MnFe$_2$MgN (space group P4/mmm), (001)-plane biaxial strain: +2%
functional: HSE06
net magnetic moment μ: 1.67 μB/atom

Mn$_3$Co$_4$Ge (space group Cmcm)
functional: BEEF-vdW
net magnetic moment μ: 1.63 μB/atom

CaFe$_5$ (space group P6/mmm)
functional: LDA
net magnetic moment μ: 1.91 μB/atom

CrPt$_9$Au$_2$ (space group P4/mmm)
functional: PBEsol
remark: doubtful
net magnetic moment μ: 0.22 μB/atom

CrBiO$_3$ (space group Pm$\bar{3}$m)
functional: WC
remark: not the ground state
net magnetic moment μ: 0.58 μB/atom
expt.: CrBiO3 (C2/c): saturation moment per atom = 0.01 μB (in a saturating field, approximate weak net moment of antiferromagnet, below 120 K)

H$_2$MnO$_2$ (space group C2/m)
functional: vdW-DF-C09
net magnetic moment μ: 0.00 μB/atom

MoIr$_3$Co$_2$ (space group C2/m)
functional: HSE06
net magnetic moment μ: 0.63 μB/atom

CrSe (space group P63/mmc)
functional: LDA
net magnetic moment μ: 1.32 μB/atom

ordered V$_3$Al$_{0.5}$Ga$_{0.5}$ (space group P$\bar{4}$m2), (001)-plane biaxial strain: -1%
functional: PBEsol
net magnetic moment μ: 0.12 μB/atom

Ba$_2$CoCuN (space group P4/mmm), in the unit cell of Ba$_2$CoAuN
functional: HSE06
remark: doubtful
net magnetic moment μ: 0.01 μB/atom

Ni$_4$Pd$_3$ (space group I4/mmm), in the unit cell of Ni$_4$Ag$_3$
functional: r2SCAN
net magnetic moment μ: 0.58 μB/atom

Y2Mo2O7 (space group Fd-3m), +1.6% uniaxial strain along [001]
functional: HSE06
net magnetic moment μ: 0.36 μB/atom

VTiTaO6 (space group P42nm)
functional: PBEsol+SOC
net magnetic moment μ: 0.22 μB/atom

CoPd$_2$Pt$_4$ (space group R3m)
functional: PBEsol
net magnetic moment μ: 0.40 μB/atom

CsKMoOF$_5$ (space group Imm2), (010)-plane biaxial strain: -2%
functional: PBEsol
net magnetic moment μ: 0.11 μB/atom

BiNi$_2$GaO$_6$ (space group R3), (11$\bar{2}$0)-plane biaxial strain: -3.6%
functional: r2SCAN
net magnetic moment μ: 0.20 μB/atom

BiMnO3 (space group R3)
functional: r²SCAN+rVV10
remark: not the ground state
net magnetic moment μ: 0.20 μB/atom
expt.: BiMnO3 (perovskite): saturation moment per atom = 0.72 μB

BaMnAl6 (space group P4/mmm)
functional: LDA
net magnetic moment μ: 0.30 μB/atom

MnCo$_2$Pt$_8$ (space group C2/m), (100)-plane biaxial strain: -3%
functional: r2SCAN
net magnetic moment μ: 0.92 μB/atom

Sc4Mn4PbSi3 (space group I4mm), spins alternating (110) planes
functional: HSE06
net magnetic moment μ: 0.00 μB/atom

TaCoPd$_6$ (space group P$\bar{6}$m2), in the unit cell of TaNbPd$_6$
functional: HSE06
net magnetic moment μ: 0.31 μB/atom

MnSn2O2Cl2 (space group C2/m), spins up-up-down
functional: LDA+U
net magnetic moment μ: 0.24 μB/atom

SrEuPd$_2$As$_2$ (space group Imm2)
functional: HSE06
net magnetic moment μ: 1.14 μB/atom

TaMnNiRh (space group I$\bar{4}$m2), ε_[001] = +1.5%, uniaxial
functional: AM05
net magnetic moment μ: 0.00 μB/atom